DFT results

At the r²SCAN level, orthorhombic Ca3N3W (Cmcm, orthorhombic) shows an average QTAIM atomic volume of Ca of 13.1 Å3, an average QTAIM atomic volume of W of 22.9 Å3 and an average QTAIM atomic volume of N of 17.8 Å3.
At the r2SCAN+rVV10 level, monoclinic MoNb2Te6 (C2/m, monoclinic) shows an average QTAIM atomic volume of Nb of 14.9 Å3, an average QTAIM atomic volume of Mo of 16.9 Å3 and an average QTAIM atomic volume of Te of 32.6 Å3.
At the r²SCAN level, monoclinic Mn4Pd5Pt (C2/m, monoclinic) shows an average QTAIM atomic volume of Mn of 11.0 Å3, an average QTAIM atomic volume of Pd of 16.9 Å3 and an average QTAIM atomic volume of Pt of 19.4 Å3.
According to r²SCAN, orthorhombic Hf2Pd5Pt (Pbam, orthorhombic) has an average QTAIM atomic volume of Hf of 12.2 Å3, an average QTAIM atomic volume of Pd of 16.6 Å3 and an average QTAIM atomic volume of Pt of 19.1 Å3.
According to r²SCAN, LaCuAlGe2 (I-4m2) has an average QTAIM atomic volume of La of 22.4 Å3, an average QTAIM atomic volume of Cu of 15.5 Å3, an average QTAIM atomic volume of Al of 8.9 Å3 and an average QTAIM atomic volume of Ge of 24.9 Å3.
According to r²SCAN, orthorhombic Au3Ba2Cu (Fmmm, orthorhombic) has an average QTAIM atomic volume of Ba of 26.7 Å3, an average QTAIM atomic volume of Cu of 20.3 Å3 and an average QTAIM atomic volume of Au of 30.5 Å3.
At the r2SCAN+rVV10 level, monoclinic La3NPSb (P21/m, monoclinic) shows an average QTAIM atomic volume of La of 25.3 Å3, an average QTAIM atomic volume of Sb of 53.8 Å3, an average QTAIM atomic volume of P of 34.2 Å3 and an average QTAIM atomic volume of N of 16.9 Å3.
At the r²SCAN level, hexagonal Nb3O6Sn (P63/mcm, hexagonal) shows an average QTAIM atomic volume of Sn of 24.2 Å3, an average QTAIM atomic volume of Nb of 11.0 Å3 and an average QTAIM atomic volume of O of 13.8 Å3.
According to r2SCAN+rVV10, Rb3Tb3NpS8 (R-3m) has an average QTAIM atomic volume of Rb of 28.0 Å3, an average QTAIM atomic volume of Tb of 16.2 Å3, an average QTAIM atomic volume of Np of 19.1 Å3 and an average QTAIM atomic volume of S of 33.3 Å3.
According to r²SCAN, monoclinic GaLa2Si2 (C2/m, monoclinic) has an average QTAIM atomic volume of La of 23.8 Å3, an average QTAIM atomic volume of Ga of 21.1 Å3 and an average QTAIM atomic volume of Si of 26.4 Å3.
According to r²SCAN, Y2RuB6 (Pbam) has an average QTAIM atomic volume of Y of 12.5 Å3, an average QTAIM atomic volume of Ru of 15.0 Å3 and an average QTAIM atomic volume of B of 9.4 Å3.
At the r²SCAN level, Zr6AgO (P-1) shows an average QTAIM atomic volume of Zr of 20.5 Å3, an average QTAIM atomic volume of Ag of 26.3 Å3 and an average QTAIM atomic volume of O of 10.5 Å3.
At the r²SCAN level, orthorhombic Ga3Mg4Ni (Pmm2, orthorhombic) shows an average QTAIM atomic volume of Mg of 6.9 Å3, an average QTAIM atomic volume of Ni of 26.9 Å3 and an average QTAIM atomic volume of Ga of 29.2 Å3.
At the r²SCAN level, tetragonal FeMn4V3 (P4/mmm, tetragonal) shows an average QTAIM atomic volume of V of 11.5 Å3, an average QTAIM atomic volume of Mn of 14.1 Å3 and an average QTAIM atomic volume of Fe of 13.6 Å3.
At the r²SCAN level, tetragonal B2C3Ni2Th3 (I4/mmm, tetragonal) shows an average QTAIM atomic volume of Th of 19.8 Å3, an average QTAIM atomic volume of Ni of 11.8 Å3, an average QTAIM atomic volume of B of 6.8 Å3 and an average QTAIM atomic volume of C of 16.0 Å3.
According to r2SCAN+rVV10, monoclinic HoRb2TbTe4 (P2/m, monoclinic) has an average QTAIM atomic volume of Rb of 29.5 Å3, an average QTAIM atomic volume of Tb of 18.5 Å3, an average QTAIM atomic volume of Ho of 17.6 Å3 and an average QTAIM atomic volume of Te of 49.4 Å3.
According to r²SCAN, cubic AlMgScZn (F-43m, cubic) has an average QTAIM atomic volume of Sc of 12.7 Å3, an average QTAIM atomic volume of Mg of 6.1 Å3, an average QTAIM atomic volume of Zn of 24.9 Å3 and an average QTAIM atomic volume of Al of 29.3 Å3.
At the r²SCAN level, MgRh4Zn2Al (P4/mmm) shows an average QTAIM atomic volume of Mg of 4.9 Å3, an average QTAIM atomic volume of Rh of 19.1 Å3, an average QTAIM atomic volume of Zn of 10.9 Å3 and an average QTAIM atomic volume of Al of 5.5 Å3.
At the r²SCAN level, triclinic F8GeK2Na (P-1, triclinic) shows an average QTAIM atomic volume of K of 18.5 Å3, an average QTAIM atomic volume of Na of 9.2 Å3, an average QTAIM atomic volume of Ge of 5.5 Å3 and an average QTAIM atomic volume of F of 15.1 Å3.
At the r²SCAN level, Ta2V3Mo6 (C2/m) shows an average QTAIM atomic volume of Ta of 16.6 Å3, an average QTAIM atomic volume of V of 11.5 Å3 and an average QTAIM atomic volume of Mo of 16.9 Å3.
According to r²SCAN, tetragonal Ge2Ni9W (P4/mmm, tetragonal) has an average QTAIM atomic volume of W of 13.2 Å3, an average QTAIM atomic volume of Ni of 10.7 Å3 and an average QTAIM atomic volume of Ge of 12.7 Å3.
According to r2SCAN+rVV10, trigonal Cl6CsHoMg (P312, trigonal) has an average QTAIM atomic volume of Cs of 39.0 Å3, an average QTAIM atomic volume of Ho of 14.6 Å3, an average QTAIM atomic volume of Mg of 5.5 Å3 and an average QTAIM atomic volume of Cl of 34.0 Å3.
At the r2SCAN+rVV10 level, KNaYCl5 (C2/c) shows an average QTAIM atomic volume of K of 23.2 Å3, an average QTAIM atomic volume of Na of 10.1 Å3, an average QTAIM atomic volume of Y of 13.9 Å3 and an average QTAIM atomic volume of Cl of 36.8 Å3.
At the r²SCAN level, rhombohedral P2PuTh (R-3m, rhombohedral) shows an average QTAIM atomic volume of Th of 22.4 Å3, an average QTAIM atomic volume of Pu of 21.2 Å3 and an average QTAIM atomic volume of P of 27.2 Å3.